DFT results

MACE-MPA-0 (machine-learned potential) predicts that LaScLu2O6 [P3m1] (1 + 1 superlattice) has a stiffness matrix element C11 of 206.6 GPa, a stiffness matrix element C12 of 164.7 GPa, a stiffness matrix element C13 of 98.75 GPa, a stiffness matrix element C33 of 166.4 GPa and a stiffness matrix element C44 of 71.49 GPa.
MACE-MPA-0 (machine-learned potential) gives tetragonal ScCdInC2 (scandium cadmium indium carbide) [P-4m2] a stiffness matrix element C11 of 100.4 GPa, a stiffness matrix element C12 of 122.7 GPa, a stiffness matrix element C13 of 41.56 GPa, a stiffness matrix element C33 of 182.8 GPa and a stiffness matrix element C44 of -60.80 GPa.
PBEsol gives tetragonal CaCdAsH [P4/mmm] (periodic 1/1 multilayer) (remark: doubtful: the cell is unstable against strain in DFT) a stiffness matrix element C11 of 85.26 GPa, a stiffness matrix element C12 of 55.30 GPa, a stiffness matrix element C13 of 26.66 GPa, a stiffness matrix element C33 of 111.7 GPa and a stiffness matrix element C44 of -39.01 GPa.